DFT results

- SrPt2Cu3 [P6/mmm]: DFT (PBEsol) elastic stiffness c33 265.4 GPa, elastic stiffness c44 61.34 GPa, Drude plasma energy ħω_p averaged over directions 5.066 eV, free-carrier plasma energy in the ab plane 4.741 eV, ħω_p,c 5.661 eV, (ρλ)_avg over directions 13.63 10⁻¹⁶ Ω m²
- ordered PtS0.25Se1.75 [P3m1]: rVV10 elastic stiffness c33 41.00 GPa, elastic stiffness c44 27.48 GPa, Poisson's ratio (Voigt–Reuss–Hill average) 0.255
- SrMgAu2Zn2 [P-3m1]: DFT (PBEsol) elastic stiffness c33 75.96 GPa, elastic stiffness c44 19.96 GPa, Poisson's ratio (Voigt–Reuss–Hill average) 0.315, aggregate compressional wave velocity VP 3.458 km s⁻¹, vt (polycrystal) 1.796 km s⁻¹, θD^el 218.5 K
- Rb2SrMgBi2 [P-4m2]: PBE0 elastic stiffness c33 27.54 GPa, elastic stiffness c44 6.89 GPa, Poisson's ratio (Voigt–Reuss–Hill average) 0.268, aggregate compressional wave velocity VP 2.558 km s⁻¹, vt (polycrystal) 1.441 km s⁻¹, θD^el 137.7 K
- SrCaAu2Al2 [P-3m1]: DFT (PBEsol) elastic stiffness c33 58.30 GPa, elastic stiffness c44 25.74 GPa, Drude plasma energy ħω_p averaged over directions 4.743 eV, free-carrier plasma energy in the ab plane 5.281 eV, ħω_p,c 3.421 eV, (ρλ)_avg over directions 13.71 10⁻¹⁶ Ω m²
- ordered Cd0.25Mg0.75O [P-4m2]: DFT (PBEsol) elastic stiffness c33 133.4 GPa, elastic stiffness c44 55.09 GPa, Poisson's ratio (Voigt–Reuss–Hill average) 0.363, aggregate compressional wave velocity VP 6.344 km s⁻¹, vt (polycrystal) 2.939 km s⁻¹, θD^el 420.3 K
- KInO2 [P63/mmc]: DFT (PBEsol) elastic stiffness c33 166.1 GPa, elastic stiffness c44 37.89 GPa, Poisson's ratio (Voigt–Reuss–Hill average) 0.279, aggregate compressional wave velocity VP 5.504 km s⁻¹, vt (polycrystal) 3.050 km s⁻¹, θD^el 416.4 K
- Ni6Ge2Si [P-6]: DFT (PBEsol) elastic stiffness c33 200.9 GPa, elastic stiffness c44 94.77 GPa, Poisson's ratio (Voigt–Reuss–Hill average) 0.342, aggregate compressional wave velocity VP 5.846 km s⁻¹, vt (polycrystal) 2.864 km s⁻¹, θD^el 427.2 K
- Na3InI6 [R-3]: DFT (PBEsol) elastic stiffness c33 26.16 GPa, elastic stiffness c44 7.44 GPa, highest phonon frequency at q = 0 for the cell used in the calculation 148.0 cm⁻¹, Poisson's ratio (Voigt–Reuss–Hill average) 0.323, aggregate compressional wave velocity VP 2.194 km s⁻¹, vt (polycrystal) 1.121 km s⁻¹
- Ga6N3PAs2 [P31m]: DFT (PBEsol) elastic stiffness c33 225.7 GPa, elastic stiffness c44 45.07 GPa, Poisson's ratio (Voigt–Reuss–Hill average) 0.297, empirically predicted hardness HV 7.240 GPa, aggregate compressional wave velocity VP 5.508 km s⁻¹, vt (polycrystal) 2.962 km s⁻¹
- W2Ru3Ir3 [P-6m2]: DFT (PBEsol) elastic stiffness c33 744.1 GPa, elastic stiffness c44 202.7 GPa, Poisson's ratio (Voigt–Reuss–Hill average) 0.246, aggregate compressional wave velocity VP 6.022 km s⁻¹, vt (polycrystal) 3.497 km s⁻¹, θD^el 478.7 K
- Mg2SiTe4 [I-42m]: DFT (PBEsol) elastic stiffness c33 24.19 GPa, elastic stiffness c44 14.45 GPa, Poisson's ratio (Voigt–Reuss–Hill average) 0.333, aggregate compressional wave velocity VP 2.868 km s⁻¹, vt (polycrystal) 1.434 km s⁻¹, θD^el 148.5 K
- TiWCu [P4/nmm]: DFT (PBEsol) elastic stiffness c33 314.2 GPa, elastic stiffness c44 85.22 GPa, Drude plasma energy ħω_p averaged over directions 4.492 eV, free-carrier plasma energy in the ab plane 4.888 eV, ħω_p,c 3.570 eV, (ρλ)_avg over directions 11.37 10⁻¹⁶ Ω m²
- Ru5Ni [P-6m2]: DFT (PBEsol) elastic stiffness c33 606.1 GPa, elastic stiffness c44 152.4 GPa, Drude plasma energy ħω_p averaged over directions 7.071 eV, free-carrier plasma energy in the ab plane 7.557 eV, ħω_p,c 5.983 eV, (ρλ)_avg over directions 5.509 10⁻¹⁶ Ω m²
- Al2TeSe4 [I4/m]: DFT (PBEsol) elastic stiffness c33 89.17 GPa, elastic stiffness c44 19.70 GPa, highest phonon frequency at q = 0 for the cell used in the calculation 403.2 cm⁻¹, alloy formation enthalpy from the I4/m parent compounds Al2Se5 and Al2Te5 -90.22 meV atom⁻¹, Poisson's ratio (Voigt–Reuss–Hill average) 0.149, aggregate compressional wave velocity VP 3.368 km s⁻¹
- YPd2AgGa2 [P-3m1]: DFT (PBEsol) elastic stiffness c33 121.9 GPa, elastic stiffness c44 37.03 GPa, Drude plasma energy ħω_p averaged over directions 6.024 eV, free-carrier plasma energy in the ab plane 6.349 eV, ħω_p,c 5.316 eV, (ρλ)_avg over directions 10.47 10⁻¹⁶ Ω m²
- Ba2SrB2O6 [R-3m]: DFT (PBEsol) elastic stiffness c33 87.71 GPa, elastic stiffness c44 25.29 GPa, Poisson's ratio (Voigt–Reuss–Hill average) 0.322, aggregate compressional wave velocity VP 5.099 km s⁻¹, vt (polycrystal) 2.615 km s⁻¹, θD^el 355.8 K
- BaSrPBr [R3m]: DFT (PBEsol) elastic stiffness c33 56.32 GPa, elastic stiffness c44 11.78 GPa, Poisson's ratio (Voigt–Reuss–Hill average) 0.283, aggregate compressional wave velocity VP 3.462 km s⁻¹, vt (polycrystal) 1.905 km s⁻¹, θD^el 196.5 K
- tetrarooseveltite (bismuth orthoarsenate): DFT (PBEsol) elastic stiffness c33 183.4 GPa, elastic stiffness c44 45.27 GPa, Poisson's ratio (Voigt–Reuss–Hill average) 0.350, aggregate compressional wave velocity VP 5.155 km s⁻¹, vt (polycrystal) 2.476 km s⁻¹, θD^el 355.6 K
- ScCoFeGe2 [I-4m2]: hybrid DFT (HSE06) elastic stiffness c33 264.5 GPa, elastic stiffness c44 62.09 GPa, Poisson's ratio (Voigt–Reuss–Hill average) 0.288, aggregate compressional wave velocity VP 6.039 km s⁻¹, vt (polycrystal) 3.298 km s⁻¹, θD^el 448.3 K
- NaKSeO4 [I-4]: DFT (PBEsol) elastic stiffness c33 24.75 GPa, elastic stiffness c44 4.24 GPa, Poisson's ratio (Voigt–Reuss–Hill average) 0.394, aggregate compressional wave velocity VP 3.633 km s⁻¹, vt (polycrystal) 1.521 km s⁻¹, θD^el 187.2 K
- La2PtCuP2 [P-6m2]: DFT (PBEsol) elastic stiffness c33 145.8 GPa, elastic stiffness c44 51.41 GPa, Drude plasma energy ħω_p averaged over directions 2.486 eV, free-carrier plasma energy in the ab plane 2.849 eV, ħω_p,c 1.518 eV, (ρλ)_avg over directions 17.70 10⁻¹⁶ Ω m²
- LiPdAu6 [I4/mmm]: DFT (PBEsol) elastic stiffness c33 169.0 GPa, elastic stiffness c44 36.77 GPa, Poisson's ratio (Voigt–Reuss–Hill average) 0.404, aggregate compressional wave velocity VP 3.409 km s⁻¹, vt (polycrystal) 1.371 km s⁻¹, θD^el 182.9 K
- Y3Au2Ga [P4/mmm]: DFT (PBEsol) elastic stiffness c33 119.2 GPa, elastic stiffness c44 40.81 GPa, Drude plasma energy ħω_p averaged over directions 3.897 eV, free-carrier plasma energy in the ab plane 4.116 eV, ħω_p,c 3.417 eV, (ρλ)_avg over directions 16.80 10⁻¹⁶ Ω m²
- Mg3SnS4 [P4/mmm]: DFT (PBEsol) elastic stiffness c33 151.6 GPa, elastic stiffness c44 34.51 GPa, Poisson's ratio (Voigt–Reuss–Hill average) 0.249, aggregate compressional wave velocity VP 6.090 km s⁻¹, vt (polycrystal) 3.523 km s⁻¹, θD^el 434.3 K
- Hf2ZrRh [P4/mmm]: DFT (PBEsol) elastic stiffness c33 177.4 GPa, elastic stiffness c44 74.05 GPa, Poisson's ratio (Voigt–Reuss–Hill average) 0.325, aggregate compressional wave velocity VP 4.175 km s⁻¹, vt (polycrystal) 2.125 km s⁻¹, θD^el 265.1 K
- ZrVI6 [P-31m]: DFT (LDA) (remark: not the ground state) elastic stiffness c33 51.48 GPa, elastic stiffness c44 6.66 GPa, Poisson's ratio (Voigt–Reuss–Hill average) 0.248
- Zr3ON [R32]: DFT (PBEsol) elastic stiffness c33 341.7 GPa, elastic stiffness c44 112.4 GPa, Poisson's ratio (Voigt–Reuss–Hill average) 0.259, aggregate compressional wave velocity VP 7.038 km s⁻¹, vt (polycrystal) 4.012 km s⁻¹, θD^el 550.1 K
- La3AuAl3Si2 [P-62m]: DFT (PBEsol) elastic stiffness c33 155.6 GPa, elastic stiffness c44 72.79 GPa, Poisson's ratio (Voigt–Reuss–Hill average) 0.314
- Al4PNSb2 [P-4m2]: DFT (PBEsol) elastic stiffness c33 89.25 GPa, elastic stiffness c44 38.94 GPa, Poisson's ratio (Voigt–Reuss–Hill average) 0.326, aggregate compressional wave velocity VP 5.382 km s⁻¹, vt (polycrystal) 2.733 km s⁻¹, θD^el 332.1 K
- MgScZr2N [P4/mmm]: DFT (PBEsol) elastic stiffness c33 205.0 GPa, elastic stiffness c44 82.04 GPa, Drude plasma energy ħω_p averaged over directions 3.800 eV, free-carrier plasma energy in the ab plane 3.757 eV, ħω_p,c 3.885 eV, (ρλ)_avg over directions 15.99 10⁻¹⁶ Ω m²
- Rb2CdCl2Br2 [I4/mmm]: PBE0 elastic stiffness c33 30.78 GPa, elastic stiffness c44 4.90 GPa, Poisson's ratio (Voigt–Reuss–Hill average) 0.310, aggregate compressional wave velocity VP 2.812 km s⁻¹, vt (polycrystal) 1.475 km s⁻¹, θD^el 151.5 K